Computed values

Within TASK on r²SCAN+rVV10 geometries, HfS2 (P-3m1) with P on 5.56% of the S sites (1.7×10²¹ cm⁻³) (layered bulk, neutral dopants in a periodic supercell, undoped r2SCAN+rVV10 lattice parameters, without SOC) (remark: not checked against measurements) is found to have a mean energy of the minority-spin P p level in the valence band (above the valence band edge) of -0.360 eV, a bottom of the minority-spin P p level in the valence band (above the valence band edge) of -0.82 eV, a top of the minority-spin P p level in the valence band (above the valence band edge) of 0.18 eV, a filling of the minority-spin P p level in the valence band of 64 % and a share on P of the minority-spin P p level in the valence band of 31 %.